Simulation summary

When AgO₃Y (space group R3̄c, No. 167) is calculated with GGA-PBEsol (remark: without LO-TO splitting), the ω_max(Γ) is 588 cm⁻¹.
When AuCsHgS₂ (space group Cmme, No. 67) is calculated with GGA-PBEsol (remark: without LO-TO splitting), the ω_max(Γ) is 334 cm⁻¹.
When Ge₃Se₂Sn₂Te₃ (space group C2/m, No. 12) is calculated with PET-OMAD-S (machine-learned potential) (remark: without LO-TO splitting), the ω_max(Γ) is 151 cm⁻¹.
When AlSiTa (space group P3₁12, No. 151) is calculated with HSE (remark: without LO-TO splitting), the ω_max(Γ) is 386 cm⁻¹.
We ran MACE-MPA-0 (machine-learned potential) on CuIn₄Ni₅ (space group P4/mmm, No. 123) (remark: without LO-TO splitting) and found that its ω_max(Γ) is 191 cm⁻¹.
We ran GGA-PBEsol on MgHgSn2As4 (space group I-4) (remark: without LO-TO splitting) and found that its ω_max(Γ) is 285 cm⁻¹.
We ran rVV10 on C10H4Cl5NO2S (space group P-1) (remark: without LO-TO splitting) and found that its ω_max(Γ) is 3124 cm⁻¹.
We ran GGA-PBEsol on TlLiHgTe2 (space group I-4m2) (remark: without LO-TO splitting) and found that its ω_max(Γ) is 272 cm⁻¹.
When C₁₈H₁₂Br₄ (space group P1̄, No. 2) (at p = 8 GPa) is calculated with rVV10 (remark: without LO-TO splitting), the ω_max(Γ) is 3188 cm⁻¹.
We ran MACE-MPA-0 (machine-learned potential) on B₂Ga₂InSb₅ (space group R3m, No. 160) (remark: without LO-TO splitting) and found that its ω_max(Γ) is 472 cm⁻¹.
We ran PET-OMat-S (machine-learned potential) on Sr2PtZn (space group P21/m) (remark: without LO-TO splitting) and found that its ω_max(Γ) is 154 cm⁻¹.
We ran PET-OMat-S (machine-learned potential) on Ti2Cu7 (space group Fmmm) (remark: without LO-TO splitting) and found that its ω_max(Γ) is 372 cm⁻¹.